DFT results

Q: What does r²SCAN+rVV10 give for SnHfSiGeO8 in I-4 (remark: doubtful: it includes the strain energy of another functional's geometry)?
A: The alloy formation enthalpy from the I-4 parent compounds HfSnGe2O8 and HfSnSi2O8 is 10.38 meV per atom.